Computed values

a free-standing (100) film of 6 cation layers cut from polar orthorhombic (Pca21) ZrO2 (polar axis c, 1×2 cell, bare, doped with 1 Si for Zr per 51 Å² cell, dopants in the outermost cation layer) was studied in LDA on r²SCAN+rVV10 geometries (remark: not checked against measurements), where its Si solution energy E_sol (α-cristobalite as source, monoclinic ZrO2 as by-product) equals -0.423 eV per Si and its change in vacuum-level offset upon doping (face nearer the dopants minus far face) equals 0.80 eV.
an isolated slab with 6 metal-atom layers built from bulk P42/nmc Hf0.5Zr0.5O2 in the (101) orientation (indexed on a 3.6 × 3.6 × 5.2 Å cell, Hf and Zr in alternate planes, bare, doped with 1 Si for Hf per 45 Å² cell, dopants in the second cation layer) was studied in LDA on r²SCAN+rVV10 geometries (remark: not checked against measurements), where its Si solution energy E_sol (α-cristobalite as source, monoclinic HfO2 as by-product) equals 0.589 eV per Si and its change in vacuum-level offset upon doping (face nearer the dopants minus far face) equals 0.15 eV.
an isolated slab with 6 metal-atom layers built from bulk P42/nmc HfO2 in the (101) orientation (indexed on a 3.6 × 3.6 × 5.2 Å cell, bare, doped with 1 Si for Hf per 45 Å² cell, dopants in the middle layers) was studied in r²SCAN+rVV10 (remark: not checked against measurements), where its Si solution energy E_sol (α-cristobalite as source, monoclinic HfO2 as by-product) equals 0.805 eV per Si and its vacuum-level step change abs(ΔE_vac(doped) − ΔE_vac(undoped)) equals 0.11 eV.